LAK on r2SCAN geometries predicts that a Zn atom (with a share of the trapped electrons; neighbours O at 1.94, 1.96 and 2.09 Å; nearest metal In at 2.66 Å; 1.96 Å from the defect) at an O vacancy (charge 0; the missing O was bonded to 1 In, 2 Ga and 1 Zn; nearest metals In at 1.6 Å, Zn at 2.0 Å, Ga at 2.3 Å, Ga at 2.5 Å and Ga at 2.8 Å) in amorphous InGaZnO4 (remark: such values missed their lab check; a learned potential made the glass) has a quadrupole coupling C_Q of ⁶⁷Zn of 12.7 MHz and a field-gradient asymmetry η of 0.71.